DFT results

A pair made of C on the B site and C on the B site (C_B–C_B) in cubic BN (charge -1, spin 1/2, about C1 symmetry, nucleus: B with 4 N at 1.49 to 1.59 Å, 2.81 Å from the atom with the most spin) was studied in DD-PBE0 on HSE06 geometries (remark: this charge is never the stable one), where its isotropic ¹¹B hyperfine coupling constant equals -8.79 MHz, its dipolar hyperfine coupling T of ¹¹B (A∥ = a_iso + 2T) equals 1.44 MHz, its C_Q(¹¹B) equals -0.85 MHz and its N↑ − N↓ in the atom's Voronoi cell equals 0.004 electrons.